Formula  Case  Theory  Remark  Length of the new Al-O bond in the product [Å]
amorphous HfO2 with a surface OH concentration of 6.7 per nm²  reaction O-H* + AlCl3 → O-AlCl2* + HCl (first ligand exchange), 1.19 nm² slab cell  r2SCAN+rVV10  one patch of a glass that a learned potential made  1.76
α-cristobalite SiO2(101) with 4.9 single silanols per nm²  reaction O-SiMe3* + [AlMe2(OiPr)]2 → O-Al2Me3(OiPr)2* + SiMe4 (inhibitor's displacement; following O-H* + SiMe3(NMe2) → O-SiMe3* + HNMe2; the grafted Si is bonded to one O of the surface), 1.63 nm² cell  r2SCAN+rVV10  -  1.74
OH-terminated amorphous Al2O3 (7.2 OH nm⁻²)  reaction OH* + Hthd → thd* + H2O (Hthd = 2,2,6,6-tetramethyl-3,5-heptanedione (enol)), lateral cell area: 2.22 nm²  r2SCAN+rVV10  one patch of a glass that a learned potential made; the slab has a lower form  1.77